Calculated properties

[DD-PBE0 on HSE06 geometries] wurtzite AlN (P63mc), Tc on Al's site, charge +1, spin 1/2, about Cs symmetry, nucleus: Al with 4 N at 1.86 to 1.92 Å, 3.14 Å from the atom with the most spin, mean of 2 alike: quadrupole coupling eQVzz/h of ²⁷Al = 5.34 MHz, net spin on the atom (in its Voronoi cell) = 0.004 electrons
[r2SCAN ΔSCF] CuAu-type In0.5Ga0.5As, pair made of beryllium at the gallium position and an arsenic monovacancy, In and Ga in alternate (001) planes (the real alloy is mostly random), charge +2, atom: In with 3 As at 2.57 to 2.58 Å, 3.1 Å from the defect (remark: such values missed their lab check, which had only other elements; one k-point can split like atoms by about 0.3 eV): initial-state part of the In 3d shift (relative to the perfect crystal) = 0.99 eV
[RPBE-D3(0) on r2SCAN+rVV10 geometries] one Ne atom on free-standing monolayer 1H-MoTe2 with one Te vacancy in the upper face (remark: r2SCAN+rVV10 missed its lab check on the few such cases measured): adsorption energy (in its physisorption well on the upper side, negative if bound) = -0.060 eV
[r2SCAN+rVV10] freestanding (110)-oriented rutile TiO2 (P42/mnm) film 6 cation layers thick, 2 × 1 lateral supercell, no passivation, Be_Ti ×1 and V_O ×1 per 38 Å² cell, dopants in the outermost cation plane (remark: not checked against measurements): solution energy (taking up wurtzite BeO and giving off rutile TiO2) = 1.351 eV per Be, change on doping in the vacuum-level step (face near the dopants minus far face) = 0.10 eV
[rev-vdW-DF2] elementary step SiH3CH3* → CH3* + SiH3* on the Si-terminated tetragonal MoSi2(112) slab bearing 5.6 I per nm², simulation cell of 1.24 nm² in the surface plane (remark: not checked against measurements; the surface itself rearranges; the search may have missed a lower arrangement of the layer): reaction energy (each species adsorbed separately) = 0.32 eV
[r2SCAN+rVV10] hydrogen-terminated germanium (100)-(2×1) with one hydrogen atom at each end of every dimer, band of the Ge-H stretch of GeH bonded to three Ge (one mode per cell) at the reacting site before the step Ge-H* + Hf(NEtMe)4 → Ge-NEtMe* + HfH(NEtMe)3, lateral cell size 1.3 nm²: harmonic wavenumber = 2057 cm-1, anharmonic wavenumber (Morse estimate) = 1976 cm-1, harmonic wavenumber with D in place of H = 1464 cm-1
[r2SCAN-D4//ωB97X-D3(BJ)] gas-phase dissociative ionization e⁻ + SbH2(OtBu) → SbH2 + OtBu⁺ (rearranged) + 2 e⁻ (remark: not checked against measurements): thermochemical threshold energy at 0 K = 8.45 eV
[rev-vdW-DF2 with HSE06 band edges] ordered inverse spinel zinc orthostannate (P4_122), arsenic at the oxygen position, 8d lattice site, coordination shell of 3 zinc and 1 tin atoms, mean distance 2.04 Å, assuming pure elemental reservoirs (remark: an unsure finite-size correction; not checked against measurements): formation energy with Fermi level in mid gap = 4.47 eV, most stable charge with Fermi level in mid gap = 3 e
[optB86b-vdW on r2SCAN geometries] tantalum (Ta) (P4_2/mnm), beryllium interstitial (remark: not checked against measurements): solution energy (against bulk Be) = 1.41 eV
[r2SCAN+rVV10] bare α-Al2O3(0001), gain peak (mostly the symmetric N-C stretch of CH3 bonded to N) in the infrared difference spectrum (after less before, reacting groups only, field normal to the surface, 20 cm-1 line width) of the step SiMe2(NMe2)2 → SiMe2(NMe2)* + NMe2*, 1.4 nm² cell (remark: such values missed their lab check in r2SCAN+rVV10; other bonds also changed, which the equation doesn't show; the product may have lower forms): harmonic wavenumber = 1001 cm-1
[ωB97M-V with measured sublimation enthalpies] reaction Ni(tmeda)Cl2(g) + H2O2(g) → Ni(s) + tmeda(g) + O2(g) + 2 HCl(g), tmeda: tetramethylethylenediamine (remark: this method missed its lab check): reaction enthalpy at 298 K = 2.53 eV
[rev-vdW-DF2] α-cristobalite SiO2(101) with a single-silanol density of 4.9 nm⁻², band of the bend of OH bonded to Si (mixed with the Si-O stretch of OH bonded to Si; the lower in wavenumber of 2 such; one mode per cell) at the reacting site after the step O-H* + SiMe3(OMe) → O-SiMe2(OMe)* + CH4, lateral cell size 1.6 nm² (remark: such values missed their lab check in r2SCAN+rVV10; the product may have lower forms): harmonic wavenumber = 870 cm-1
[DFT (r2SCAN)] amorphous In-Ga-Zn-O (In:Ga:Zn = 1:3:6), O atom (bonded to 2 Ga and 1 Zn; 2.97 Å from the defect) at an O vacancy with one H 3.7 Å away (charge -1; as H on metal; the missing O was bonded to 1 Ga and 3 Zn; the metals nearest to the vacant site are Ga at 1.3 Å, Ga at 1.7 Å, Zn at 2.3 Å, Zn at 3.3 Å and Zn at 3.4 Å) (remark: such values missed their lab check; a learned potential made the glass; metals trap two of the electrons, and in HSE06 such forms are almost never as stable as charge +1): quadrupole coupling C_Q of ¹⁷O = 4.53 MHz, field-gradient asymmetry η = 0.65
[r2SCAN with semicore states] amorphous In-Ga oxide (In:Ga = 2:1), O atom (bonded to 3 In and 1 Ga at 2.13 to 2.19 Å), defect-free, quenched sample 8 (remark: such values missed their lab check; a learned potential made the glass; the sign means little, as η is near 1): quadrupole coupling C_Q of ¹⁷O = 3.29 MHz
[PBE0-D3(BJ)/SMD//B3LYP-D4 with no outer waters and a literature proton hydration energy] [Ba(C6H6O7)(H2O)8](aq) ⇌ [Ba(C6H5O7)(H2O)5]⁻(aq) + 3 H2O + H⁺(aq), ligand, in any protonation state: citrate (remark: the same calculation in ωB97M-V/SMD missed its lab check; the method's mean absolute error on like measurements is 4.1 log units): pKa at 25 °C = 2.9
[transition-state theory on RPBE with r2SCAN+rVV10's prefactor] a single Ni adatom on Au(100) (remark: the same calculation in r2SCAN+rVV10 missed its lab check on barriers; the prefactor is assumed, and may be tenfold off): rate per path of exchange with a surface atom (25 °C) = 4.2e+10 s⁻¹, rate per path of exchange with a surface atom (100 °C) = 1.1e+11 s⁻¹